Simulation summary

Crystal & Space group & System & Functional & Remark & ω_max(Γ) [1/cm] \\
\hline
ordered K₀.₅Rb₀.₅TlO & Cm & - & r2SCAN+D3(BJ)-ATM & without LO-TO splitting & 375 \\
ordered ZnS₀.₂Se₀.₈ & R3m & - & DFT-r2SCAN & without LO-TO splitting & 317 \\
Cu2InAlSe4 & I-4 & +1.5% biaxial strain in the (001) plane & SevenNet-l3i5+D3(BJ) (machine-learned potential) & without LO-TO splitting & 343 \\
Ta₂WO₈ & Cm & biaxial ε∥ = +0.75%, (001) plane & SevenNet-0 (machine-learned potential) & without LO-TO splitting & 856 \\
NbNi₅ & Cmmm & - & DFT-HSE06 & without LO-TO splitting & 264 \\
W₂CoNi & Pmm2 & - & DFT-PBEsol & without LO-TO splitting & 263 \\
VGe2W3 & P4/mmm & - & MACE-MPA-0 (machine-learned potential) & without LO-TO splitting & 169 \\
Zr3TiSe2Te6 & P2/m & +2% biaxial strain in the (001) plane, other dimensions held & r2SCAN+D3(BJ) & without LO-TO splitting & 236 \\
ordered MgSe₀.₅Te₀.₅ & P3m1 & - & DFT-HSE06 & without LO-TO splitting & 293 \\
Mg₄NiRh & Cmmm & biaxial ε∥ = -3%, (010) plane & DFT-r2SCAN & without LO-TO splitting & 337 \\
WNi6Zn & P4/mmm & +1% biaxial strain in the (001) plane & DFT-HSE06 & without LO-TO splitting & 280 \\
Ga3PAsSb & Imm2 & - & DFT-PBEsol & without LO-TO splitting & 332 \\
ZrFeIrIn & F-43m & keeping the TiFeIrIn lattice & SOGGA & without LO-TO splitting & 257 \\
Sr₂TeI₂ & P-3m1 & biaxial ε∥ = +2%, (0001) plane & rVV10 & without LO-TO splitting & 142 \\
TiCuAl2 & P4/mmm & - & DFT-PBEsol & without LO-TO splitting & 381 \\
NaIrTe₂ & P6₃/mmc & biaxial ε∥ = -1.5%, (0001) plane & DFT-r2SCAN & without LO-TO splitting & 189 \\